formula & symmetry & case & theory & volume [Å³ per atom] \\
\hline
CdHgSTe & P3m1 & (0001) plane strained biaxially by +1% & PW91 & 32 \\
antifluorite dimagnesium carbide & - & uniaxially strained by -3.6% along [001] & GGA-PBEsol & 13 \\